| Crystal | Symmetry | Case | Theory | Remark | Result |
|---|---|---|---|---|---|
| rhombohedral Li<sub>2</sub>O<sub>6</sub>WZr | R3, #146 | (02-21) slab | DFT (r2SCAN) | - | surface energy per unit area 1.33 J m⁻² |
| rhombohedral Au<sub>2</sub>Pt<sub>3</sub> | R-3m, #166 | - | DFT (r2SCAN) | - | E<sub>form</sub> 0.03 eV per atom |
| ilmenite-type CuO<sub>3</sub>V | R-3, #148 | - | r²SCAN+U | - | compression modulus 147 GPa |
| Cs2GeAs2 | Ibam | - | vdW-DF-cx | - | calculated lowest direct bandgap 1.30 eV |
| orthorhombic Al<sub>2</sub>Ca<sub>2</sub>O<sub>5</sub> | Ima2, #46 | - | DFT (r2SCAN) | - | κ<sub>L</sub> along the highest-κ direction at 300 K (r2SCAN, BTE) 6.20 W m-1 K-1 |
| orthorhombic B<sub>2</sub>CoW<sub>2</sub> | Immm, #71 | - | DFT (r2SCAN) | - | elastic shear modulus 228 GPa; Young's modulus of elasticity 564 GPa |
| tetragonal MgRh<sub>2</sub>Sc<sub>3</sub> | P4/mmm, #123 | - | DFT (r2SCAN) | - | electron–phonon coupling constant times mean square phonon energy (r2SCAN, including any spin–orbit correction) 88 meV²; logarithmic average phonon frequency ω<sub>log</sub> 17.4 meV |
| trigonal Al<sub>3</sub>Cu<sub>2</sub> | P-3m1, #164 | (11-20) slab | DFT (r2SCAN) | - | surface energy per unit area 1.08 J m⁻² |
| tetragonal ordered MgSn<sub>0.5</sub>Ge<sub>0.5</sub>P<sub>2</sub> | I-4, #82 | - | GIPAW in r²SCAN-L, on the structure from r²SCAN | - | ²⁵Mg NMR shift 70.9 ppm |
| Bi2InTe4 | R-3m | - | r²SCAN+rVV10 | - | ħω_p,a 2.48 eV; plasma frequency for light polarized along b 2.48 eV; ħω_p,c 2.70 eV; largest principal plasma frequency 2.70 eV |
| Ni5Si | Cmmm | (131) surface | DFT (r2SCAN) | - | vacuum work function 4.99 eV |
| monoclinic CdEr<sub>4</sub>S<sub>7</sub> | Cm, #8 | (101) slab | r²SCAN+rVV10 | - | surface energy per unit area 0.76 J m⁻² |
| monoclinic PaTc<sub>2</sub>Zr | P2<sub>1</sub>/m, #11 | - | r²SCAN, for the best-conducting or the mean polarisation | above a zero of ε1 at 0.78 eV that is too damped to count | lowest plasmon energy (best-conducting or mean polarization) 12.84 eV |
| Ba2CuSn3 | Fmmm | (111) surface | r²SCAN+rVV10 | - | surface energy per unit area 0.69 J m⁻² |
| orthorhombic F<sub>5</sub>LiZn<sub>2</sub> | Cmcm, #63 | - | hybrid DFT (HSE06) | - | calculated bandgap 6.59 eV |
| tetragonal CdClF | P4/nmm, #129 | - | r²SCAN+rVV10 | - | electron DOS mass 0.27 m0; valence-band DOS effective mass 5.37 m0; minimum energy separation to the next conduction band for states near the CBM 1.58 eV; effective electron mass m<sub>n</sub>* in the direction of lowest mass 0.26 m0; largest principal value of the conduction-band effective mass tensor 0.33 m0; absolute CBM offset between spin channels 0.00 eV |